Calculated properties

aqueous [Ru(C2O4)2(H2O)2]²⁻, octahedral, singlet, ligand bound by 4 carboxyl O; ligand, in any protonation state: oxalate by ωB97M-V/SMD//B3LYP-D4 with no outer waters → IAO-derived charge on the ruthenium atom 0.85 e, mean intrinsic atomic orbital charge per oxalate ligand -1.57 e, mean IAO fragment charge per aquo ligand 0.15 e, highest IAO charge on any H atom 0.431 e